Crystal  Case  Method  Result
Al(dmap)(CH3) adsorbed on Al-terminated θ-CuAl2(001)  dmap: 1-dimethylamino-2-propoxide  rev-vdW-DF2  Al–N bond length in the adsorbate 2.12 Å; longest C–N bond in the adsorbed species 1.49 Å
Al(N(CH3)2)2(acac) adsorbed on Al/Ni-terminated NiAl(110)  acac: acetylacetonate  rev-vdW-DF2  Al–N bond length in the adsorbate 1.98 Å; C–N bond length in the adsorbate 1.48 Å
Al(N(CH3)2)(acac) adsorbed on Al/Co-terminated CoAl(110)  acac: acetylacetonate  rev-vdW-DF2  Al–N bond length in the adsorbate 1.93 Å; C–N bond length in the adsorbate 1.48 Å
Al(CH3CH(CH2)CH3)2(N(CH3)2) adsorbed on Al-terminated Al3Ta(110)  -  rev-vdW-DF2  Al–N bond length in the adsorbate 2.02 Å; longest C–N bond in the adsorbed species 1.48 Å